Formula	Symmetry	Case	Functional	Remark	Formation energy [eV]
VMo2NbS8	Cm, monoclinic	neutral S_Mo center (site 1 of 2), 24-atom cell, μi = μi(pure element)	PET-OMAD-S (machine-learned potential)	doubtful: it includes the strain energy of another functional's geometry	4.9
Cd7Se5Te2	I-4m2, tetragonal	neutral V_Te center, 28-atom cell, μi = μi(pure element)	r²SCAN	-	2.7
Mg14GaSn	P4/mmm	neutral Ga-on-Mg antisite (site 4 of 5), 32-atom cell, from the pure elements	LAK	doubtful: it includes the strain energy of another functional's geometry	-0.1
Ta4Rh3	P6/mmm, hexagonal	neutral V_Ta center (15-fold site), supercell size: 28 atoms, chemical potential limit: Rh-rich	PBEsol	-	3.5
MnFe2Al	F-43m, cubic	neutral Al_Mn center, 32-atom cell, μi = μi(pure element)	PET-OMat-S (machine-learned potential)	-	-0.1
Ba2SiS4	P21/m, monoclinic	neutral V_S center (site 1 of 3), 28-atom cell, μi = μi(pure element)	PBEsol	-	2.9
Bi2Sb2Te3	R-3m	neutral Te-on-Sb antisite, 28-atom cell, from the pure elements	r²SCAN	-	1.0
Mg2Cd2S3Se	Cm, monoclinic	neutral Mg_i center, 32-atom cell, μi = μi(pure element)	PBEsol	-	1.1